Calculated properties

compound  system  theory  remark  VBM depth below vacuum [eV]
Ga6Te3Se2S  sheet, +3% biaxial strain in its plane  HSE06@PBE  doubtful  6.0